Calculated properties

Ba3Sr9Al4O16F4 [P422]; r2SCAN; electronic permittivity: 3.28; ionic permittivity: 11.4; refractive index: 1.81; birefringence: 0.019; reflectance below the gap: 0.083; electronic polarisability: 54.3 Å³ per formula unit
CrO6TiV [#102]; r²SCAN+U and HSE06 (remark: has imaginary modes); electronic permittivity: 7.39; refractive index: 2.72; birefringence: 0.190; reflectance below the gap: 0.214; electronic polarisability: 14.6 Å³ per formula unit; highest polar longitudinal frequency: 807 cm-1
K2MgMo2O8·2H2O [P-1]; r2SCAN; electronic permittivity: 2.70; ionic permittivity: 3.02; refractive index: 1.64; birefringence: 0.049; reflectance below the gap: 0.059; electronic polarisability: 21.6 Å³ per formula unit
MnFe(PO4)2 [P21/m]; r²SCAN+U and HSE06; electronic permittivity: 3.59; ionic permittivity: 6.16; refractive index: 1.90; birefringence: 0.124; reflectance below the gap: 0.096; electronic polarisability: 15.1 Å³ per formula unit